DFT-PBEsol predicts that the (110) surface of TaNi2Ga (space group Fm-3m) (6.3 Å film) has a density of states within about 0.2 eV of the Fermi energy of 0.893 states/eV per atom. DFT-HSE06 gives the (100) surface of La3IrPt2 (space group C2/m) (13.7 Å film) a density of states within about 0.2 eV of the Fermi energy of 0.507 states/eV per atom. r²SCAN+D3(BJ)-ATM+SOC predicts that the (001) surface of Sr3ZnIn (space group Cmcm, No. 63) (11.3 Å film) has a density of states within about 0.2 eV of the Fermi energy of 0.569 states/eV per atom. DFT-PBEsol predicts that the (101) surface of Nb5Cr4Fe (space group P4/mmm, No. 123) (12.0 Å film) has a density of states within about 0.2 eV of the Fermi energy of 0.951 states/eV per atom, a spin polarization ratio near the Fermi energy of 7.59 % and a largest atomic spin magnetic moment of 2.773 μ_B. DFT-PBEsol gives the (100) surface of HfRh2Al5 (space group I4/mmm) (10.1 Å film) a density of states within about 0.2 eV of the Fermi energy of 0.561 states/eV per atom. DFT-HSE06 predicts that V4MoMn5 (space group P4/mmm, No. 123) has a density of states within about 0.2 eV of the Fermi energy of 0.305 states/eV per atom. HSE12s predicts that the (100) surface of Y4BiTe3 (space group I4/mmm, No. 139) (6.1 Å film) (remark: doubtful) has a density of states within about 0.2 eV of the Fermi energy of 0.507 states/eV per atom. EV93 gives LaNiGeN (space group P4/nmm) a density of states within about 0.2 eV of the Fermi energy of 0.509 states/eV per atom. DFT-r2SCAN gives Ti5Co4Al (space group P4/mmm) (remark: doubtful: it relaxed to a cell whose proportions differ from the given one's by over 8%) a density of states within about 0.2 eV of the Fermi energy of 0.567 states/eV per atom, a spin polarization ratio near the Fermi energy of 60.92 % and a largest atomic spin magnetic moment of 1.476 μ_B. MS0 predicts that HfNbAu (space group P4/nmm, No. 129) has a density of states within about 0.2 eV of the Fermi energy of 0.766 states/eV per atom. HSE12s gives a (110) film of Ag3Cu (about 8 Å thick ({100} on the underlying cubic axes), with Au for the outermost Ag) (remark: doubtful) a density of states within about 0.2 eV of the Fermi energy of 0.298 states/eV per atom. r²SCAN+rVV10 predicts that the (110) surface of Ag3Cu7 (space group P4/mmm, No. 123) (8.0 Å film) has a density of states within about 0.2 eV of the Fermi energy of 0.308 states/eV per atom. DFT-PBEsol gives the (10-10) surface of Mo2CrRuN4 (space group P-3m1, No. 164) (4.9 Å film) a density of states within about 0.2 eV of the Fermi energy of 0.708 states/eV per atom. DFT-PBEsol gives a (101) film of Ti4SiBi2 (about 9 Å thick (on the ordered crystal's own axes), with Hf for the outermost Ti) a density of states within about 0.2 eV of the Fermi energy of 1.190 states/eV per atom. DFT-HSE06 gives WRhPt (space group Imm2) a density of states within about 0.2 eV of the Fermi energy of 0.429 states/eV per atom and a ⟨vF⟩ of 7.689 10⁵ m/s. MS-PBEl predicts that NiCu2Al (space group I-4m2, No. 119) has a density of states within about 0.2 eV of the Fermi energy of 0.424 states/eV per atom and a ⟨vF⟩ of 6.600 10⁵ m/s. LDA (VWN) predicts that the (100) surface of Ti2NbZn (space group I4/mmm) (7.9 Å film) has a density of states within about 0.2 eV of the Fermi energy of 1.375 states/eV per atom. DFT-HSE06 gives the (10-10) surface of NiAgBi2 (space group P-3m1) (11.1 Å film) a density of states within about 0.2 eV of the Fermi energy of 0.337 states/eV per atom. DFT-r2SCAN predicts that the (110) surface of Au2GaSb (space group I-42d, No. 122) (8.0 Å film) has a density of states within about 0.2 eV of the Fermi energy of 0.426 states/eV per atom. r²SCAN+SOC predicts that the (110) surface of Y2PtIn (space group P4/mmm, No. 123) (10.0 Å film) has a density of states within about 0.2 eV of the Fermi energy of 0.569 states/eV per atom. rMS-RPBEl gives a (110) film of SrCa4Mg (about 8 Å thick (on the ordered crystal's own axes), with Cd for the outermost Ca) a density of states within about 0.2 eV of the Fermi energy of 0.817 states/eV per atom. DFT-r2SCAN gives the (110) surface of ZrFeRhGa (space group F-43m, No. 216) (6.5 Å film) a density of states within about 0.2 eV of the Fermi energy of 0.747 states/eV per atom, a spin polarization ratio near the Fermi energy of -23.42 % and a largest atomic spin magnetic moment of 2.637 μ_B. rVV10 predicts that a sheet of V2Te3 (space group C2/m) (2 layers) has a density of states within about 0.2 eV of the Fermi energy of 0.692 states/eV per atom. TASK gives a (10-10) film of MgZrAl (about 14 Å thick (on the ordered crystal's own axes)) (remark: doubtful: the average over energy may be far from the value at the Fermi level itself, and can even change the other way) a density of states within about 0.2 eV of the Fermi energy of 0.668 states/eV per atom.